DFT results

We ran DFT-PBE on AgAl (P-6m2) (+0.8% uniaxial strain along [0001]) (remark: doubtful) and found that its strain energy per atom is 0.519 meV per atom.
When ordered Sc₀.₇₅In₀.₂₅N (P2₁/m, monoclinic) (+1.5% uniaxial strain along [100]) is calculated with DFT-PBE, the conduction-band effective mass is 0.44 m₀.
When ordered Sn₀.₃₇₅Si₀.₁₂₅Ge₀.₅ (P4̄3m, cubic) (+1.2% biaxial strain in the (001) plane) is calculated with MACE-MPA-0 (machine-learned potential), the cell volume per atom is 27 Å³/atom.
When Li₂PbMoSe₄ (Pmm2, orthorhombic) (at 2 GPa) is calculated with DFT-PBEsol, the average DOS within approximately ±0.2 eV of the Fermi level is 0.352 states/eV per atom, the spin polarisation in the vicinity of the Fermi level is 23.72 % and the maximum spin magnetic moment on a single atom is 1.077 μ_B.